DFT (r2SCAN) run on amorphous Ga-Zn oxide (Ga:Zn = 1:5), O atom (bonded to 4 Zn; 3.60 Å from the defect) at interstitial H (charge -1; as H on metal; nearest metals Zn at 1.6 Å, Ga at 1.7 Å, Ga at 3.1 Å, Zn at 3.2 Å and Zn at 3.4 Å) (remark: not checked against measurements; a learned potential made the glass; usually not the lowest form at this charge; without the cell's charged background, about 0.2 eV higher per unit of positive charge; with the core hole its sign may differ) finished: initial-state O 1s core-level shift (CLS) from the mean O binding energy in the defect-free film = -0.39 eV, O 1s BE shift (initial state only, same atom, defective minus pristine) = 0.07 eV
RPBE on r²SCAN geometries run on tetragonal TiAl3 (I4/mmm), ruthenium diffusion by exchange with a vacancy, Ru_Al + V_Al start, lowest-energy pair with Ru on the Ti site, rich limits from the elemental phases or spontaneous vacancy formation, competing phases ignored (remark: the same calculation in r2SCAN missed its lab check; an upper bound; diffusion in real samples may be far faster) finished: Ea for diffusion, equilibrium cv, Ti-rich = 2.50 eV, Ea for diffusion, equilibrium cv, Al-rich = 3.02 eV
r²SCAN ΔSCF on r²SCAN+rVV10 geometries run on hydroxylated wz-ZnO(0001) (5.6 μ-OH nm⁻²), Cl atom (bonded to O and Zn of the surface; accepting an H bond from O) of reacted Cl2 (split into Cl (on Zn) and Cl (on O and Zn)), adsorbate coverage of 0.92 per nm² (remark: not checked against measurements; the slab has an unscreened polarization field; other products may be lower; less sure, as electrons probably drifted into a level that the hole pulls down) finished: Cl 2p3/2 binding energy shift relative to Cl bonded to Cl in gas-phase Cl2 = -3.99 eV, Cl 2p3/2 binding-energy shift due to final-state effects (relative to Cl bonded to Cl in Cl2 gas) = -2.21 eV
rev-vdW-DF2 run on bilayer with HfS2 below and PtSSe above, AbC CaB stacking, PtSSe layered S-Pt-Se from the bottom, stacking listed bottom to top, anions in uppercase, layers strained to a common in-plane lattice constant (remark: not checked against measurements; sensitive to the choice of valence shells) finished: E − E(AbC AbC) = 95.27 meV per unit cell, van der Waals gap (distance between facing atomic planes) = 3.534 angstrom
hybrid DFT (HSE06) run on Ga-on-As substitution close to the Al2O3/In0.5Ga0.5As(110) heterointerface, d = 5.1 Å from interface 1 on the In0.5Ga0.5As side, upper In0.5Ga0.5As (110) face contacting Al2O3, 2×Ga + 2×In coordination (remark: one site in one model; this method missed its lab check) finished: 69Ga isotropic hyperfine interaction at the main spin-bearing atom, charge state +1 = -72.0 MHz
DFT (r2SCAN) run on amorphous indium gallium zinc oxide with an atomic ratio of In:Ga:Zn = 4:2:3, Ga atom (bonded to 4 O; 3.54 Å from the defect) at an O vacancy holding one H (charge -1; as H on metal; the missing O was bonded to 2 In and 2 Zn; nearest metals In at 1.7 Å, In at 2.1 Å, Zn at 2.3 Å, Zn at 2.3 Å and In at 3.2 Å) (remark: such values missed their lab check; a learned potential made the glass; metals trap two of the electrons, and in HSE06 such forms are almost never as stable as charge +1) finished: ⁷¹Ga quadrupole coupling C_Q (eQV_zz/h) = 15.9 MHz, asymmetry ηQ of the quadrupole coupling tensor = 0.50
DFT (r2SCAN) run on zinc-doped 3C-SiC (F-43m) with [Zn_C] = 7.6×10²⁰ cm⁻³ (1.56% of that sublattice), neutral dopants arranged periodically, fixed undoped r2SCAN cell, without spin-orbit interaction (remark: not checked against measurements) finished: total magnetic moment per dopant = 2.02 μB, on-site magnetic moment of zinc = 0.39 μB, magnetic moment on the nearest neighbors of Zn = 0.41 μB
DFT (PBEsol) run on hydroxylated α-cristobalite SiO2(101) (single silanols, 4.9 OH/nm²), band of the O-C stretch of CH3 bonded to O (the 2nd highest in wavenumber of 3 such; one mode per cell) at the reacting site before the step O-Hf(OMe)3* → O-HfH(OMe)2* + H2C=O (earlier: Hf(OMe)4 monomer binds at O-H and loses OMe as MeOH), simulation cell of 1.6 nm² finished: mean length of the bonds involved in the stretch = 1.413 angstrom
optB88-vdW//rev-vdW-DF2 run on Si2H6/Si-terminated Mo3Si(110) with an F precoverage of 17.7 nm⁻², A = 1.35 nm² (remark: the same calculation in rev-vdW-DF2 missed its lab check on clean surfaces; the surface itself rearranges; it may split as it lands) finished: ΔE_ads (negative for stable adsorption) = -0.42 eV
hybrid DFT (HSE06) run on a regular Si-Si bond with added OH near the interface of SiO2 on Si0.75Ge0.25(001) strained to Si, 1.6 Å into the Si0.75Ge0.25 from interface 1 (remark: one site in one model; a lower structure may be missing; its depth differs with its charge; not checked against measurements) finished: energy released on binding a free OH radical (positive if bound), charge 0 throughout = 2.21 eV
ωB97M-V/SMD//B3LYP-D4 run on wet-chemical oxidation of the silicon–germanium bond in Si(GeH3)(SiH3)(OH)–GeH3 (SiGe cluster model) by aqueous peracetic acid, microsolvated by 3 additional H2O, c(etchant) = 1 mol/L, oxidation in multiple steps (remark: this method missed its lab check; a structure keeps a stray imaginary mode) finished: product complex (PC) electronic energy relative to infinitely separated reactants = -494.9 kJ mol⁻¹
RPBE + transition-state theory with a kT/h prefactor run on regular Si-O bonding site near the all-amorphous interface of HfO2 on SiO2, 1.3 Å into the amorphous SiO2 from interface 1, total charge 0, reaction: among the atoms of Si-O + NH3, a step that breaks Hf-O, Hf-O, Si-O, Si-N and N-H and forms Si-N and O-H (remark: one path at one site in one model; a more direct path may be much lower; may include a change elsewhere in the stack; not checked against measurements) finished: base-10 logarithm of the zero-point-corrected forward rate in s⁻¹ at 125 °C = -4.0, base-10 logarithm of the zero-point-corrected forward rate in s⁻¹ at 400 °C = 3.1, base-10 logarithm of the reverse rate constant (s⁻¹) including zero-point energy at 125 °C = 0.8, base-10 logarithm of the reverse rate constant (s⁻¹) including zero-point energy at 400 °C = 6.0
HSE06 on r²SCAN geometries run on In2O3 with an amorphous structure, In atom (bonded to 5 O at 2.07 to 2.20 Å), defect-free quenched configuration #7 (remark: such values missed their lab check, which had only other elements; a learned potential made the glass) finished: ¹¹⁵In nuclear quadrupole coupling constant (C_Q) = 82 MHz
HSE06 ΔSCF on r²SCAN+rVV10 geometries run on hydroxylated α-Al2O3(0001), with 15.3 bridging OH per nm², C atom (in C7H11NZr; bonded to H, 2 C and Zr; one of 5 alike) of the adsorbed product of the step O-H* + O-Zr(C5H5)(NMe2)2* → (O)2Zr(C5H5)(NMe2)* + HNMe2 (earlier: ZrCp(NMe2)3 binds at O-H and loses NMe2 as HNMe2), coverage 0.73 per nm² (remark: its lab check passed, but had no case like this; the product may have lower forms) finished: C 1s binding energy (referenced to the vacuum level of the adsorbate-free surface, calibrated to one measured line) = 288.58 eV
ωB97M-V/SMD//B3LYP-D4 run on cleavage of the Ge–H bond in the Ge(SiH3)3–H cluster model of SiGe by NH2O⁻ in aqueous solution, 3 extra explicit H2O, [etchant] = 1 M, associative pathway (remark: this method missed its lab check; ωB97M-V's barriers for Ge and SiGe are far above those from measured etch rates) finished: gas-phase electronic energy term in the Gibbs free energy barrier ΔG‡ at 25 °C = 31.2 kJ mol⁻¹, solvation part of ΔG_act (continuum model, T = 25 °C) = 42.2 kJ mol⁻¹, ΔZPE‡ at 25 °C = -2.7 kJ mol⁻¹, ΔH‡_thermal (25 °C, excl. ZPE) = 0.3 kJ mol⁻¹, −TΔS‡ at 25 °C = 55.1 kJ mol⁻¹
hybrid DFT (HSE06) run on ZrO2 (polar orthorhombic, No. 29) doped with Mg and Ta on 6.25% and 12.5% of the cation sites respectively, zero external stress, one Zr26Ta4Mg2O64 SQS supercell, one domain, index 1 for the long axis and 3 for the polar axis, pointing along P relative to fluorite (remark: not checked against measurements) finished: second-order elastic constant C11 = 297 GPa, second-order elastic constant C22 = 385 GPa, second-order elastic constant C33 = 381 GPa, second-order elastic constant C23 = 121 GPa, second-order elastic constant C13 = 76 GPa, second-order elastic constant C12 = 112 GPa
DFT (r2SCAN) run on amorphous indium gallium zinc oxide with an atomic ratio of In:Ga:Zn = 10:1:1, O atom (bonded to 3 In and 1 Zn; 3.40 Å from the defect) at an O vacancy holding one H (charge +1; as H on metal; the missing O was bonded to 3 In and 1 Zn; nearest metals In at 2.2 Å, In at 2.3 Å, Zn at 2.7 Å, In at 2.7 Å and Zn at 3.6 Å) (remark: such values missed their lab check; a learned potential made the glass) finished: ¹⁷O C_Q = 2.25 MHz, asymmetry ηQ of the quadrupole coupling tensor = 0.77
r²SCAN+rVV10 run on hydroxylated β-Ga2O3(010), with 5.8 terminal OH and 5.8 bridging OH per nm², reaction O-H* + SiCl4 → O-SiCl3* + HCl (first ligand exchange), 1.37 nm² cell (remark: includes a rearrangement of the surface; other bonds change too) finished: zero-point vibrational energy (ZPVE) correction to the adsorption energy prior to reaction = 0.10 eV
RPBE on rescaled rev-vdW-DF2 geometries run on substitutional H at the W site 3.1 Å below the Si-terminated (112) surface of tetragonal WSi2, H against the vacancy wall, formation of the vacancy counted (remark: the same calculation in rev-vdW-DF2 missed its lab check on pure metals) finished: substitution energy of H for W, H from gaseous ½ H2, W returned to solid W = 2.88 eV, E_seg (vs. equivalent site 5.1 Å deep, negative when this site is preferred) = -0.49 eV
ωB97M-V/SMD//B3LYP-D4 run on H2F3⁻ attack on cluster-modeled low-k organosilicate (Si(OSiH3)(CH3)2-OSiH3) in water with Si-O bond rupture, 3 extra explicit H2O, [etchant] = 1 M, associative pathway (remark: this method missed its lab check) finished: electronic complexation energy (reactant complex minus separated reactants) = -30.0 kJ mol⁻¹, E_elec rel. to isolated reactants (TS1, Si-F formation, 2 × H transfer) = 8.4 kJ mol⁻¹, E_elec rel. to isolated reactants (INT, adduct) = -3.2 kJ mol⁻¹, electronic energy change from the isolated reactants to transition state 2 (Si-O bond dissociation) = 0.6 kJ mol⁻¹, product complex (PC) electronic energy relative to infinitely separated reactants = -39.9 kJ mol⁻¹
optB88-vdW//rev-vdW-DF2 run on formation of Mo(NH2)(PF3)4* and H* from Mo(NH3)(PF3)4* on the Mo/N-terminated β-Mo2N(001) slab (remark: the same calculation in rev-vdW-DF2 missed its lab check) finished: activation barrier relative to the adsorbed reactant = 0.72 eV
HISS run on an O vacancy with added Cl near the interface of SiO2 on Si3N4, 0.2 Å into the amorphous Si3N4 from interface 1 (remark: one site in one model; not checked against measurements) finished: energy released on binding a free Cl atom, with the defect in charge state 0 both before and after = 1.24 eV
DFT (r2SCAN) run on TaSi2 (P6222), free-standing 0.66 nm thick (0001) film, 3 atomic layers finished: relaxed d_1,2 (top layer = 1) = 2.215 angstrom, relaxed d_2,3 (top layer = 1) = 2.215 angstrom
PBEsol on r²SCAN+rVV10 geometries run on Pb-doped BaTiO3 perovskite (4 Pb replacing Ba per 8 f.u.), one quasi-random supercell, stress: none, space group: P42mc, pseudocubic axes: a ≤ b ≤ c (remark: not checked against measurements) finished: avg. Ti Born effective charge (BEC, aa component) = 6.54 e, mean Born effective charge Z*bb of Ti = 6.54 e, mean Ti Born charge Z* parallel to the c axis = 5.25 e, avg. O Born effective charge (BEC, aa component) = -3.25 e, mean Born effective charge Z*bb of O = -3.25 e, mean O Born charge Z* parallel to the c axis = -2.83 e